Computed values

| crystal | symmetry | system | method | remark | result |
|---|---|---|---|---|---|
| strontium orthogermanate | Fddd | [100] axis strained by +1.6%, remaining dimensions unchanged | PET-OMAD-S+D3(BJ) (machine-learned potential) | - | energy relative to the unstrained structure 1.832 meV per atom; uniaxial tensile stress (negative in compression) 2.331 GPa |
| In₂SSn | I4̄2d | (001) biaxial strain, ε = +3% | MACE-MPA-0+D3(BJ) (machine-learned potential) | - | energy relative to the unstrained structure 8.528 meV per atom; mean in-plane normal stress in the tension-positive convention 1.479 GPa |
| gold(III) chloride | P2₁/c | (001) in-plane biaxial strain of +2.25%, no out-of-plane cell relaxation | PET-MAD-S 1.6+D3(BJ) (machine-learned potential) | - | energy relative to the unstrained structure 2.197 meV per atom; mean in-plane normal stress in the tension-positive convention 0.554 GPa |
| PdY₈ | P6̄2m | (0001) biaxial strain, ε = -1.6% | MACE-MPA-0 (machine-learned potential) | - | energy relative to the unstrained structure 3.973 meV per atom; mean in-plane normal stress in the tension-positive convention -1.330 GPa |
| ordered Sn₀.₃₇₅Ge₀.₃₁₂₅Si₀.₃₁₂₅ | P3m1 | (0001) biaxial strain, ε = +2% | SOGGA | - | energy relative to the unstrained structure 8.723 meV per atom; mean in-plane normal stress in the tension-positive convention 2.726 GPa |
| Be₃S₄Te₂Zn₃ | P3m1 | (0001) biaxial strain, ε = -1.5% | PET-OMat-S (machine-learned potential) | - | energy relative to the unstrained structure 4.162 meV per atom; mean in-plane normal stress in the tension-positive convention -2.250 GPa |
| As₂NaO₇Sc | C2 | (001) biaxial strain, ε = -1% | PET-OMAD-S (machine-learned potential) | - | energy relative to the unstrained structure 0.936 meV per atom; mean in-plane normal stress in the tension-positive convention -1.155 GPa |
| Co₂Fe₃Mn₂ | Cm | +3.6% shear, axes [010] and [001] | MEAM (force field) | doubtful: this method may have relaxed the cell to another structure than the given one | energy relative to the unstrained structure 2.177 meV per atom; shear component of the stress tensor 1.645 GPa |
| zirconium dodecaboride | Fm3̄m | (111) in-plane biaxial strain of +2.4%, no out-of-plane cell relaxation | CHGNet 0.3.0 (machine-learned potential) | - | energy relative to the unstrained structure 11.28 meV per atom; mean in-plane normal stress in the tension-positive convention 8.188 GPa |
| Mg2C | Fm-3m | +2% uniaxial strain along [111] | SCAN+rVV10 | - | energy relative to the unstrained structure 2.432 meV per atom; uniaxial tensile stress (negative in compression) 2.887 GPa |
| Ga₃Rh₄Zr | R3̄m | (0001) in-plane biaxial strain of +2%, no out-of-plane cell relaxation | PET-MAD-S 1.6 (machine-learned potential) | - | energy relative to the unstrained structure 14.13 meV per atom; mean in-plane normal stress in the tension-positive convention 7.359 GPa |
| InS₆Y₃ | Cmc2₁ | under uniaxial strain of -1.5% in the [100] direction | SevenNet-0 (machine-learned potential) | - | energy relative to the unstrained structure 1.534 meV per atom; uniaxial tensile stress (negative in compression) -1.369 GPa |
| Ag₂S₃SeSnSr | P1 | under uniaxial strain of +0.75% in the [010] direction | optPBE-vdW | - | energy relative to the unstrained structure 0.084 meV per atom; uniaxial tensile stress (negative in compression) 0.186 GPa |
| Pb₆S₅Se | C2/m | under uniaxial strain of -0.8% in the [100] direction | DFT-r2SCAN | - | energy relative to the unstrained structure 0.355 meV per atom; uniaxial tensile stress (negative in compression) -0.498 GPa |
| tantalum phosphide | I4₁md | [001] axis strained by +2%, remaining dimensions unchanged | DFT (LDA) | - | energy relative to the unstrained structure 5.655 meV per atom; uniaxial tensile stress (negative in compression) 5.849 GPa |
| Cl₄LiLu | I4₁/a | (100) in-plane biaxial strain of +2.4%, no out-of-plane cell relaxation | DFT-PBEsol | - | energy relative to the unstrained structure 6.214 meV per atom; mean in-plane normal stress in the tension-positive convention 2.232 GPa |
| Ba3Sr5Ti8O24 | P4/mmm | +3% biaxial strain in the (110) plane | DFT-r2SCAN | doubtful | energy relative to the unstrained structure 22.73 meV per atom |
| CoNi₃Si₄ | Pmc2₁ | (001) biaxial strain, ε = -1.5% | DFT-r2SCAN | doubtful | energy relative to the unstrained structure 4.349 meV per atom |
| ordered Hf₀.₇₅Zr₀.₂₅O₂ | Amm2 | (001) in-plane biaxial strain of +3%, no out-of-plane cell relaxation | DFT-r2SCAN | - | energy relative to the unstrained structure 37.06 meV per atom; mean in-plane normal stress in the tension-positive convention 16.69 GPa |
| β-lead(II) oxide | - | under uniaxial strain of +1.6% in the [001] direction | r²SCAN+D3(BJ) | - | energy relative to the unstrained structure 1.299 meV per atom; uniaxial tensile stress (negative in compression) 1.373 GPa |
| In2Al4P5Sb | P3m1 | +1% biaxial strain in the (10-10) plane | DFT-PBEsol | - | energy relative to the unstrained structure 1.876 meV per atom; mean in-plane normal stress in the tension-positive convention 1.376 GPa |
| ordered Sn₁.₅Si₁.₅N₄ | C2 | [001] axis strained by +1.5%, remaining dimensions unchanged | PET-OMat-S+D3(BJ) (machine-learned potential) | - | energy relative to the unstrained structure 2.108 meV per atom; uniaxial tensile stress (negative in compression) 3.723 GPa |
| In2Ga2BAs5 | Cm | -1% uniaxial strain along [100] | DFT-r2SCAN | - | energy relative to the unstrained structure 0.983 meV per atom; uniaxial tensile stress (negative in compression) -1.350 GPa |
| CrCu₃ | Pmmn | (001) biaxial strain, ε = +2% | PET-OMat-S (machine-learned potential) | - | energy relative to the unstrained structure 6.616 meV per atom; mean in-plane normal stress in the tension-positive convention 4.179 GPa |
| IrRu₃Zr₂ | R3̄m | (0001) biaxial strain, ε = +1.5% | DFT-PBEsol | - | energy relative to the unstrained structure 8.330 meV per atom; mean in-plane normal stress in the tension-positive convention 5.816 GPa |
| ordered In₀.₅Ga₀.₅Sb | P4/mmm | under uniaxial strain of +2% in the [110] direction | DFT (LDA) | doubtful: the k-mesh, or the interpolation on it, may be too coarse | energy relative to the unstrained structure 3.485 meV per atom; uniaxial tensile stress (negative in compression) 2.026 GPa |
| Ga5Al3Se7S | P3m1 | +1.5% shear strain between [11-20] and [0001] | PET-OMat-S+D3(BJ) (machine-learned potential) | - | energy relative to the unstrained structure 0.135 meV per atom; shear component of the stress tensor 0.124 GPa |
| kesterite Ag₂S₄SiZn | - | (001) in-plane biaxial strain of -4.5%, no out-of-plane cell relaxation | SevenNet-l3i5 (machine-learned potential) | - | energy relative to the unstrained structure 42.91 meV per atom; mean in-plane normal stress in the tension-positive convention -8.031 GPa |
| beta-InSe | P63/mmc | +2.25% shear strain between [11-20] and [1-100] | PET-MAD-S 1.6+D3(BJ) (machine-learned potential) | - | energy relative to the unstrained structure 1.035 meV per atom; shear component of the stress tensor 0.504 GPa |
| H₂SSr₂ | P3̄m1 | +6.75% shear, axes [11̄00] and [0001] | PET-MAD-S 1.6 (machine-learned potential) | - | energy relative to the unstrained structure 10.93 meV per atom; shear component of the stress tensor 2.477 GPa |
| ordered MoS₀.₅Te₁.₅ | P3m1 | (0001) biaxial strain, ε = +3% | rev-vdW-DF2 | - | energy relative to the unstrained structure 20.69 meV per atom; mean in-plane normal stress in the tension-positive convention 4.563 GPa |
| Nb₃Ni₄ | I4/mmm | (110) in-plane biaxial strain of +1.5%, no out-of-plane cell relaxation | CHGNet 0.3.0 (machine-learned potential) | - | energy relative to the unstrained structure 8.820 meV per atom; mean in-plane normal stress in the tension-positive convention 6.173 GPa |